We ran HSE06 on r2SCAN geometries on InGaZnO4 (space group R3m) doped with 3.1×10²¹ cm⁻³ Mg on 25% of the Zn sites (crystal with separate Ga and Zn layers, neutral dopants in a periodic supercell, undoped r2SCAN lattice parameters, without SOC) (remark: not checked against measurements) and found that its shift of the valence band edge on doping (aligned at the host's cores) is -0.154 eV, its spectral weight kept by the valence band edge is 79 %, its share of the valence band edge on Mg is 0.4 %, its shift of the conduction band edge on doping (aligned at the host's cores) is 0.075 eV, its spectral weight kept by the conduction band edge is 99 % and its share of the conduction band edge on Mg is 0.9 %.

We ran LAK on r2SCAN geometries on Cl-doped In2O3 (Ia-3, 9.5×10²⁰ cm⁻³, 2.08% of O sites substituted) (periodically repeated neutral dopants, lattice constants fixed at the undoped r2SCAN values, no SOC) (remark: not checked against measurements) and found that its shift of the valence band edge on doping (aligned at the host's cores) is -0.035 eV, its spectral weight kept by the valence band edge is 97 %, its share of the valence band edge on Cl is 0.6 %, its shift of the conduction band edge on doping (aligned at the host's cores) is -0.002 eV, its spectral weight kept by the conduction band edge is 98 % and its share of the conduction band edge on Cl is 0.8 %.

We ran HSE06 on r2SCAN geometries on Al-doped SiGe (F-43m, 7.3×10²⁰ cm⁻³, 3.12% of Ge sites substituted) (atomically ordered alloy, neutral dopants on a regular lattice, r2SCAN cell of the dopant-free crystal, SOC off) (remark: not checked against measurements) and found that its shift of the valence band edge on doping (aligned at the host's cores) is 0.117 eV, its spectral weight kept by the valence band edge is 97 %, its share of the valence band edge on Al is 2.1 %, its shift of the conduction band edge on doping (aligned at the host's cores) is 0.046 eV, its spectral weight kept by the conduction band edge is 99 % and its share of the conduction band edge on Al is 0.7 %.

When the P42/mnm phase of SnO2 containing 1.1×10²¹ hydrogen atoms per cm³ in place of 2.08% of its oxygen atoms (periodically repeated neutral dopants, lattice constants fixed at the undoped r2SCAN values, no SOC) is calculated with HSE06 on r2SCAN geometries (remark: not checked against measurements), the shift of the valence band edge on doping (aligned at the host's cores) is -0.051 eV, the spectral weight kept by the valence band edge is 95 %, the share of the valence band edge on H is 0.0 %, the shift of the conduction band edge on doping (aligned at the host's cores) is 0.118 eV, the spectral weight kept by the conduction band edge is 94 % and the share of the conduction band edge on H is 2.0 %.

When the P6₃mc phase of ZnO with 2.08% of its zinc atoms replaced by gallium (8.8×10²⁰ cm⁻³) (periodically repeated neutral dopants, lattice constants fixed at the undoped r2SCAN values, no SOC) is calculated with DFT (r2SCAN) (remark: not checked against measurements), the shift of the valence band edge on doping (aligned at the host's cores) is -0.027 eV, the spectral weight kept by the valence band edge is 94 %, the share of the valence band edge on Ga is 0.1 %, the shift of the conduction band edge on doping (aligned at the host's cores) is -0.070 eV, the spectral weight kept by the conduction band edge is 99 % and the share of the conduction band edge on Ga is 1.8 %.

We ran LAK on r2SCAN geometries on 0.781 at.% Ge-substituted Si (Fd-3m, impurity density 3.9×10²⁰ cm⁻³) (periodically repeated neutral dopants, lattice constants fixed at the undoped r2SCAN values, no SOC) (remark: not checked against measurements) and found that its shift of the valence band edge on doping (aligned at the host's cores) is 0.005 eV, its spectral weight kept by the valence band edge is 100 %, its share of the valence band edge on Ge is 1.3 %, its shift of the conduction band edge on doping (aligned at the host's cores) is 0.002 eV, its spectral weight kept by the conduction band edge is 100 % and its share of the conduction band edge on Ge is 0.9 %.

When Si (Fd-3m) with Tl on 3.12% of the Si sites (1.5×10²¹ cm⁻³) (periodic array of neutral dopants, at the undoped r2SCAN lattice, no spin-orbit coupling) is calculated with TASK on r2SCAN geometries (remark: not checked against measurements), the shift of the valence band edge on doping (aligned at the host's cores) is 0.382 eV, the spectral weight kept by the valence band edge is 79 %, the share of the valence band edge on Tl is 12 %, the shift of the conduction band edge on doping (aligned at the host's cores) is 0.106 eV, the spectral weight kept by the conduction band edge is 95 % and the share of the conduction band edge on Tl is 4.3 %.

We ran DFT (r2SCAN) on Ti-doped SnO2 (P42/mnm, 2.08% of Sn sites substituted, 5.7×10²⁰ cm⁻³) (periodically repeated neutral dopants, lattice constants fixed at the undoped r2SCAN values, no SOC) (remark: not checked against measurements) and found that its shift of the valence band edge on doping (aligned at the host's cores) is 0.017 eV, its spectral weight kept by the valence band edge is 99 %, its share of the valence band edge on Ti is 0.0 %, its shift of the conduction band edge on doping (aligned at the host's cores) is 0.070 eV, its spectral weight kept by the conduction band edge is 97 % and its share of the conduction band edge on Ti is 0.4 %.

We ran TASK on r2SCAN geometries on Ge-doped SnO2 (P42/mnm, 2.08% of Sn sites substituted, 5.7×10²⁰ cm⁻³) (periodically repeated neutral dopants, lattice constants fixed at the undoped r2SCAN values, no SOC) (remark: not checked against measurements) and found that its shift of the valence band edge on doping (aligned at the host's cores) is 0.034 eV, its spectral weight kept by the valence band edge is 97 %, its share of the valence band edge on Ge is 0.0 %, its shift of the conduction band edge on doping (aligned at the host's cores) is -0.040 eV, its spectral weight kept by the conduction band edge is 100 % and its share of the conduction band edge on Ge is 1.6 %.

When As-doped 2H-WS2 (P63/mmc) with 1% of S sites substituted (3.7×10²⁰ cm⁻³) (non-SOC calculation, bulk layered phase, ordered array of charge-neutral dopants, undoped lattice constants from r2SCAN+rVV10) is calculated with r2SCAN on r2SCAN+rVV10 geometries (remark: not checked against measurements), the shift of the valence band edge on doping (aligned at the host's cores) is 0.041 eV, the spectral weight kept by the valence band edge is 98 %, the share of the valence band edge on As is 1.2 %, the shift of the conduction band edge on doping (aligned at the host's cores) is 0.012 eV, the spectral weight kept by the conduction band edge is 99 % and the share of the conduction band edge on As is 0.2 %.

When C2/m β-Ga2O3 with 4.17% Tl-for-Ga substitution (1.6×10²¹ dopants per cm³) (charge-neutral periodic doping, site bonded to 6 oxygen atoms, cell fixed to the undoped r2SCAN lattice, dopant site symmetry m, no spin-orbit interaction) is calculated with LAK on r2SCAN geometries (remark: not checked against measurements), the shift of the valence band edge on doping (aligned at the host's cores) is 0.013 eV, the spectral weight kept by the valence band edge is 82 %, the share of the valence band edge on Tl is 2.2 %, the shift of the conduction band edge on doping (aligned at the host's cores) is -0.153 eV, the spectral weight kept by the conduction band edge is 96 % and the share of the conduction band edge on Tl is 10 %.

When the F-43m phase of InAs with Ga-for-In substitution at 6.25% of the In positions (doping level 1.1×10²¹ cm⁻³) (periodically arranged neutral impurities, cell dimensions from r2SCAN+rVV10 for the undoped crystal, no spin-orbit interaction) is calculated with LAK on r2SCAN geometries (remark: not checked against measurements), the shift of the valence band edge on doping (aligned at the host's cores) is -0.010 eV, the spectral weight kept by the valence band edge is 99 %, the share of the valence band edge on Ga is 1.1 %, the shift of the conduction band edge on doping (aligned at the host's cores) is -0.067 eV, the spectral weight kept by the conduction band edge is 99 % and the share of the conduction band edge on Ga is 3.9 %.

We ran LAK on r2SCAN geometries on SiGe (F-43m) with Al on 0.926% of the Si sites (2.2×10²⁰ cm⁻³) (ordered alloy, periodic array of neutral dopants, at the undoped r2SCAN lattice, no spin-orbit coupling) (remark: not checked against measurements) and found that its shift of the valence band edge on doping (aligned at the host's cores) is 0.042 eV, its spectral weight kept by the valence band edge is 97 %, its share of the valence band edge on Al is 0.9 %, its shift of the conduction band edge on doping (aligned at the host's cores) is 0.017 eV, its spectral weight kept by the conduction band edge is 99 % and its share of the conduction band edge on Al is 0.2 %.

We ran DFT (r2SCAN) on the P6₃mc phase of GaN with 2.08% of its gallium atoms replaced by zinc (9.2×10²⁰ cm⁻³) (periodically repeated neutral dopants, lattice constants fixed at the undoped r2SCAN values, no SOC) (remark: not checked against measurements) and found that its shift of the valence band edge on doping (aligned at the host's cores) is 0.107 eV, its spectral weight kept by the valence band edge is 88 %, its share of the valence band edge on Zn is 4.1 %, its shift of the conduction band edge on doping (aligned at the host's cores) is 0.053 eV, its spectral weight kept by the conduction band edge is 100 % and its share of the conduction band edge on Zn is 0.5 %.

When the F-43m phase of InAs with Zn-for-In substitution at 6.25% of the In positions (doping level 1.1×10²¹ cm⁻³) (periodically arranged neutral impurities, cell dimensions from r2SCAN+rVV10 for the undoped crystal, no spin-orbit interaction) is calculated with DFT (r2SCAN) (remark: not checked against measurements), the shift of the valence band edge on doping (aligned at the host's cores) is 0.087 eV, the spectral weight kept by the valence band edge is 99 %, the share of the valence band edge on Zn is 2.3 %, the shift of the conduction band edge on doping (aligned at the host's cores) is 0.097 eV, the spectral weight kept by the conduction band edge is 100 % and the share of the conduction band edge on Zn is 2.6 %.

When 4H-SiC (P63mc) doped with 7.6×10²⁰ cm⁻³ As (1.56% of the C sublattice) (ordered array of neutral impurities on hexagonal (h) sites, 4 nearest-neighbor Si, pure host's r2SCAN lattice, local symmetry 3m, spin-orbit coupling neglected) is calculated with TASK on r2SCAN geometries (remark: not checked against measurements; another form is close in energy, and other methods may prefer it), the shift of the valence band edge on doping (aligned at the host's cores) is 0.036 eV, the spectral weight kept by the valence band edge is 93 %, the share of the valence band edge on As is 4.7 %, the shift of the conduction band edge on doping (aligned at the host's cores) is -0.095 eV, the spectral weight kept by the conduction band edge is 94 % and the share of the conduction band edge on As is 1.4 %.

We ran TASK on r2SCAN geometries on Ge-doped GaAs (F-43m, 3.4×10²⁰ cm⁻³, 1.56% of Ga sites substituted) (periodically repeated neutral dopants, lattice constants fixed at the undoped r2SCAN values, no SOC) (remark: not checked against measurements) and found that its shift of the valence band edge on doping (aligned at the host's cores) is -0.017 eV, its spectral weight kept by the valence band edge is 100 % and its share of the valence band edge on Ge is 0.2 %.

When Si3Ge (P-4m2) doped to a level of 2.5×10²⁰/cm³ by replacing 2.08% of its Ge with P (atomically ordered alloy, neutral dopants on a regular lattice, r2SCAN cell of the dopant-free crystal, SOC off) is calculated with LAK on r2SCAN geometries (remark: not checked against measurements), the shift of the valence band edge on doping (aligned at the host's cores) is -0.015 eV, the spectral weight kept by the valence band edge is 98 %, the share of the valence band edge on P is 0.3 %, the shift of the conduction band edge on doping (aligned at the host's cores) is -0.040 eV, the spectral weight kept by the conduction band edge is 98 % and the share of the conduction band edge on P is 2.4 %.

We ran TASK on r2SCAN geometries on InGaZnO4 (space group R3m) doped with 3.1×10²¹ cm⁻³ Sr on 25% of the Zn sites (crystal with separate Ga and Zn layers, neutral dopants in a periodic supercell, undoped r2SCAN lattice parameters, without SOC) (remark: not checked against measurements) and found that its shift of the valence band edge on doping (aligned at the host's cores) is -0.292 eV, its spectral weight kept by the valence band edge is 74 %, its share of the valence band edge on Sr is 1.9 %, its shift of the conduction band edge on doping (aligned at the host's cores) is 0.177 eV, its spectral weight kept by the conduction band edge is 90 % and its share of the conduction band edge on Sr is 1.0 %.

When SiGe (F-43m) with In on 3.7% of the Ge sites (8.7×10²⁰ cm⁻³) (ordered alloy, periodic array of neutral dopants, at the undoped r2SCAN lattice, no spin-orbit coupling) is calculated with LAK on r2SCAN geometries (remark: not checked against measurements), the shift of the valence band edge on doping (aligned at the host's cores) is 0.239 eV, the spectral weight kept by the valence band edge is 81 %, the share of the valence band edge on In is 9.4 %, the shift of the conduction band edge on doping (aligned at the host's cores) is 0.064 eV, the spectral weight kept by the conduction band edge is 97 % and the share of the conduction band edge on In is 1.5 %.

When C-doped GaAs (F-43m, 6.9×10²⁰ cm⁻³, 3.12% of Ga sites substituted) (periodically repeated neutral dopants, lattice constants fixed at the undoped r2SCAN values, no SOC) is calculated with DFT (r2SCAN) (remark: not checked against measurements; its carriers are neither clearly free nor bound), the shift of the valence band edge on doping (aligned at the host's cores) is -0.026 eV, the spectral weight kept by the valence band edge is 97 % and the share of the valence band edge on C is 0.5 %.

We ran TASK on r2SCAN geometries on W-doped SnO2 (P42/mnm, 2.08% of Sn sites substituted, 5.7×10²⁰ cm⁻³) (periodically repeated neutral dopants, lattice constants fixed at the undoped r2SCAN values, no SOC) (remark: not checked against measurements; dopant states pin the Fermi level, so the carrier count is an estimate) and found that its shift of the valence band edge on doping (aligned at the host's cores) is -0.023 eV, its spectral weight kept by the valence band edge is 98 %, its share of the valence band edge on W is 0.0 %, its spin splitting of the valence band edge (minority minus majority) is -0.002 eV, its shift of the conduction band edge on doping (aligned at the host's cores) is 0.028 eV and its spectral weight kept by the conduction band edge is 98 %.

We ran TASK on r2SCAN geometries on Si (Fd-3m) with N on 1.56% of the Si sites (7.7×10²⁰ cm⁻³) (periodic array of neutral dopants, at the undoped r2SCAN lattice, site symmetry 3m, no spin-orbit coupling) (remark: not checked against measurements; another form is close in energy, and other methods may prefer it) and found that its shift of the valence band edge on doping (aligned at the host's cores) is -0.035 eV, its spectral weight kept by the valence band edge is 89 %, its share of the valence band edge on N is 1.9 % and its spin splitting of the valence band edge (minority minus majority) is -0.019 eV.

We ran HSE06 on r2SCAN geometries on β-Ga2O3 (C2/m) with 8.33% Lu occupancy of the Ga sublattice (N_Lu = 3.2×10²¹ cm⁻³) (dopants: neutral and periodic, site neighbors: 6 O, lattice: undoped r2SCAN, SOC: off) (remark: not checked against measurements) and found that its shift of the valence band edge on doping (aligned at the host's cores) is -0.050 eV, its spectral weight kept by the valence band edge is 94 %, its share of the valence band edge on Lu is 0.3 %, its shift of the conduction band edge on doping (aligned at the host's cores) is 0.244 eV, its spectral weight kept by the conduction band edge is 93 % and its share of the conduction band edge on Lu is 2.4 %.

When heavily lead-doped germanium (Fd-3m, 3.12% of sites substituted, 1.4×10²¹ cm⁻³) (non-SOC calculation, ordered array of neutral impurities, host at its undoped r2SCAN lattice constants, conduction band edge defined at L) is calculated with HSE06 on r2SCAN geometries (remark: not checked against measurements), the shift of the valence band edge on doping (aligned at the host's cores) is 0.080 eV, the spectral weight kept by the valence band edge is 96 %, the share of the valence band edge on Pb is 5.0 %, the shift of the conduction band edge on doping (aligned at the host's cores) is 0.006 eV, the spectral weight kept by the conduction band edge is 96 % and the share of the conduction band edge on Pb is 3.1 %.

We ran TASK on r2SCAN geometries on Se-doped InAs (F-43m, 6.6×10²⁰ cm⁻³, 3.7% of As sites substituted) (periodically arranged neutral impurities, cell dimensions from r2SCAN+rVV10 for the undoped crystal, no spin-orbit interaction) (remark: not checked against measurements) and found that its shift of the valence band edge on doping (aligned at the host's cores) is -0.072 eV, its spectral weight kept by the valence band edge is 97 %, its share of the valence band edge on Se is 1.3 %, its shift of the conduction band edge on doping (aligned at the host's cores) is -0.100 eV, its spectral weight kept by the conduction band edge is 98 % and its share of the conduction band edge on Se is 1.8 %.

We ran DFT (r2SCAN) on InGaZnO4 (space group R3m) doped with 3.1×10²¹ cm⁻³ Si on 25% of the In sites (crystal with separate Ga and Zn layers, neutral dopants in a periodic supercell, undoped r2SCAN lattice parameters, without SOC) (remark: not checked against measurements) and found that its shift of the valence band edge on doping (aligned at the host's cores) is 0.089 eV, its spectral weight kept by the valence band edge is 93 %, its share of the valence band edge on Si is 0.0 %, its shift of the conduction band edge on doping (aligned at the host's cores) is -0.206 eV, its spectral weight kept by the conduction band edge is 94 % and its share of the conduction band edge on Si is 3.6 %.

We ran DFT (r2SCAN) on N-doped SiGe (F-43m, 3.7×10²⁰ cm⁻³, 1.56% of Ge sites substituted) (ordered alloy, neutral dopants in a periodic supercell, undoped r2SCAN lattice parameters, 3m site symmetry, without SOC) (remark: not checked against measurements) and found that its shift of the valence band edge on doping (aligned at the host's cores) is -0.025 eV, its spectral weight kept by the valence band edge is 93 %, its share of the valence band edge on N is 0.9 % and its spin splitting of the valence band edge (minority minus majority) is -0.008 eV.

We ran DFT (r2SCAN) on β-Ga2O3 (C2/m) with Ta on 4.17% of the Ga sites (1.6×10²¹ cm⁻³) (periodic array of neutral dopants, site beside 6 O, at the undoped r2SCAN lattice, no spin-orbit coupling) (remark: not checked against measurements) and found that its shift of the valence band edge on doping (aligned at the host's cores) is -0.078 eV, its spectral weight kept by the valence band edge is 94 %, its share of the valence band edge on Ta is 0.0 %, its spin splitting of the valence band edge (minority minus majority) is 0.001 eV, its shift of the conduction band edge on doping (aligned at the host's cores) is 0.012 eV and its spectral weight kept by the conduction band edge is 90 %.

We ran TASK on r2SCAN geometries on Si (Fd-3m) with Pb on 3.12% of the Si sites (1.5×10²¹ cm⁻³) (periodic array of neutral dopants, at the undoped r2SCAN lattice, no spin-orbit coupling) (remark: not checked against measurements) and found that its shift of the valence band edge on doping (aligned at the host's cores) is 0.119 eV, its spectral weight kept by the valence band edge is 92 %, its share of the valence band edge on Pb is 8.8 %, its shift of the conduction band edge on doping (aligned at the host's cores) is -0.021 eV, its spectral weight kept by the conduction band edge is 94 % and its share of the conduction band edge on Pb is 6.4 %.

When P-doped SiGe (F-43m, 7.3×10²⁰ cm⁻³, 3.12% of Si sites substituted) (atomically ordered alloy, neutral dopants on a regular lattice, r2SCAN cell of the dopant-free crystal, SOC off) is calculated with TASK on r2SCAN geometries (remark: not checked against measurements), the shift of the valence band edge on doping (aligned at the host's cores) is -0.059 eV, the spectral weight kept by the valence band edge is 99 %, the share of the valence band edge on P is 1.4 %, the shift of the conduction band edge on doping (aligned at the host's cores) is -0.082 eV, the spectral weight kept by the conduction band edge is 95 % and the share of the conduction band edge on P is 5.6 %.

When the P42/mnm phase of SnO2 containing 1.1×10²¹ antimony atoms per cm³ in place of 4.17% of its tin atoms (periodically repeated neutral dopants, lattice constants fixed at the undoped r2SCAN values, no SOC) is calculated with LAK on r2SCAN geometries (remark: not checked against measurements), the shift of the valence band edge on doping (aligned at the host's cores) is -0.046 eV, the spectral weight kept by the valence band edge is 99 %, the share of the valence band edge on Sb is 0.0 %, the shift of the conduction band edge on doping (aligned at the host's cores) is -0.181 eV, the spectral weight kept by the conduction band edge is 98 % and the share of the conduction band edge on Sb is 5.5 %.